Compound  Symmetry  Theory  Volume [Å³ per atom]
BaIr2Zn  R-3m  DFT-r2SCAN  24.1